Computed values

r2SCAN+rVV10 gives I41/a CaWO4(001) on Cmcm Ca3VN3(100) a W_sep of 0.617 J/m^2, a minimum interfacial distance of 2.47 Å and an interfacial dipole energy of 1.14 eV. r2SCAN gives Co2CuGe2 in Pmma a volume of 12.6 Å³/atom. r2SCAN+rVV10 with HSE06 band edges predicts that tetragonal digallium pentatelluride (121) grown on cubic silicon(111), coincidence cell 3 has a VBO (film relative to the substrate) of -0.476 eV and a CBO (film relative to the substrate) of -0.0962 eV. r2SCAN+rVV10 predicts that rhombohedral bismuth selenide (0001) with a cubic barium zirconate (100) overlayer has a W_sep of 0.391 J/m^2, a minimum interfacial distance of 3.12 Å and an interfacial dipole energy of -0.121 eV. r2SCAN+rVV10 gives P6/mmm LaCu2(10-11) on C2/m ZnV2O6(10-1) a minimum interfacial distance of 2.03 Å and an interfacial dipole energy of -2.46 eV. r2SCAN+rVV10 gives rhombohedral titanium(III) oxide (01-12) with a fcc platinum(110) overlayer, coincidence cell 2 a W_sep of 2.81 J/m^2, a minimum interfacial distance of 2.17 Å and a contact potential across the interface of 2.64 eV. r2SCAN+rVV10 predicts that cuprite cuprous oxide (110) with a cubic cadmium selenide (110) overlayer, coincidence cell 2 has a W_sep of 0.913 J/m^2, a minimum interfacial distance of 2.22 Å and an interfacial dipole energy of 0.141 eV. r2SCAN+rVV10 with HSE06 band edges predicts that the yttrium(0001)/ML tungsten disulfide contact (remark: this method failed a lab check: a barrier's change between two contacts, against spectra) has an electron injection barrier of 0.521 eV and a hole injection barrier of 1.55 eV.